{"compound": "tetragonal Ba4Mn2Ti2O11", "space_group": "P42/mmc", "method": "r2SCAN", "cell volume per atom [Å^3/atom]": 13.3}